DFT results

NH3 adsorbed on Ru/Si-terminated CsCl-type RuSi(110) precovered with 10.3 Si per nm², 0.97 nm² cell / rev-vdW-DF2 / Bader net charge Q_ads -0.05 e / Δφ on adsorption -0.49 eV / highest harmonic vibrational frequency of the adsorbate 3382 1/cm
C2H5 adsorbed on Rh(111) precovered with 9.9 F per nm², 1.01 nm² cell / rev-vdW-DF2 / Bader net charge Q_ads 0.30 e / Δφ on adsorption -0.67 eV / highest harmonic vibrational frequency of the adsorbate 3087 1/cm
CH2OH adsorbed on Ru(0001) precovered with 5.9 O per nm², 1.02 nm² cell / rev-vdW-DF2 / Bader net charge Q_ads -0.14 e / Δφ on adsorption -0.44 eV / highest harmonic vibrational frequency of the adsorbate 3553 1/cm
HCO/Si-terminated Mo3Si(110) with an C precoverage of 11.1 nm⁻², supercell area of 1.35 nm² / rev-vdW-DF2 (remark: the surface itself rearranges; the layer rearranges into a lower form than its reference; the layer has a lower arrangement that the search missed; may include a further rebuilding of the surface) / Bader net charge Q_ads -1.57 e / Δφ on adsorption -0.02 eV / highest harmonic vibrational frequency of the adsorbate 3008 1/cm